At the LDA level, Mn3Fe5 (space group No. 25) shows an average DOS within approximately ±0.4 eV of the Fermi level of 1.219 states/eV per atom and a largest local spin magnetic moment μ_spin of 0.047 Bohr magnetons.
At the r²SCAN level, Pt substituting for Fe (site 2 of 3) in Fe7Ni (space group P4/mmm) (1 in 28) shows an average DOS within approximately ±0.4 eV of the Fermi level of 0.804 states/eV per atom, a spin polarisation of the electronic states near the Fermi level of -66.26 %, a net magnetic moment of the simulation cell (spin only) of 74.72 Bohr magnetons and a largest local spin magnetic moment μ_spin of 2.730 Bohr magnetons.
At the HSE06+D3(BJ) level, the point defect Bi_Hf in HfTe (space group No. 129) (substituted fraction x = 1/16) (remark: doubtful: it relaxed to a cell whose proportions differ from the given one's by over 8%) shows an average DOS within approximately ±0.4 eV of the Fermi level of 0.384 states/eV per atom.
According to HSE06, WRuNi2 (space group No. 119) has an average DOS within approximately ±0.4 eV of the Fermi level of 0.508 states/eV per atom.
At the r²SCAN level, the point defect Mo_V in Zr2V3Ir (space group No. 166) (substituted fraction x = 1/12) (remark: doubtful: the average over energy may be far from the value at the Fermi level itself, and can even change the other way) shows an average DOS within approximately ±0.4 eV of the Fermi level of 0.761 states/eV per atom.
According to r²SCAN, the point defect O_N (site 3 of 3) in Ti8Al2CN5 (space group No. 164) (5% O doping) has an average DOS within approximately ±0.4 eV of the Fermi level of 0.334 states/eV per atom.
At the r²SCAN level, the point defect Mg_Al^{0} (8-fold site) in SrMgInAl2 (space group No. 44) (25 atoms per supercell) shows an average DOS within approximately ±0.4 eV of the Fermi level of 0.281 states/eV per atom.
At the HSE06 level, the point defect Pd_La^{0} (15-fold site) in La3Pd (space group No. 63) (24 atoms per supercell) shows an average DOS within approximately ±0.4 eV of the Fermi level of 1.055 states/eV per atom.